Pt(CO)2 adsorbed on the Pt (111) facet was studied in rev-vdW-DF2 (remark: this method missed its lab check), where its formation energy w.r.t. Pt(s) + CH4(g) + H2O(g) + H2(g) equals 2.76 eV. Hf on Si's site near the interface of monoclinic HfO2(001) on amorphous SiO2 (2.6 Å into the amorphous SiO2 from interface 2, at a site bonded to 4 O, Fermi level at the VBM of monoclinic HfO2, against hcp Hf and Si) was studied in HSE (remark: one site in one model; a hybrid's energy for a metal is a doubtful reference; not checked against measurements), where its formation energy (q = 0) equals -0.66 eV. Ir(PF3)4 adsorbed on the Ir(111) surface precovered with 3.7 × 10^14 N atoms/cm² (cell cross-section 1.61 nm^2) was studied in rev-vdW-DF2 (remark: this method missed its lab check on clean surfaces; an adsorbed state may be short-lived), where its formation energy w.r.t. Ir(s) + HF(g) + PH3(g) + H2(g) equals -8.39 eV. Within r²SCAN, O_i point defect near the interface of a-Al2O3 on a-In3GaZn2O8 (depth 1.5 Å from interface 2 into amorphous Al2O3, bonded to 2 O (charge +2), to 2 Al + 1 Ga (charge -2), E_F at VBM(a-In3GaZn2O8), relative to gas-phase O2 molecules) (remark: one site in one model; not checked against measurements) is found to have a formation energy (q = 0) of 0.89 eV.